Ag2HgSSiTe3 in Cm / DFT (PBEsol) / compression modulus 34 GPa
MnNb8 in I4/mmm / MACE-MPA-0 (machine-learned potential) / compression modulus 179 GPa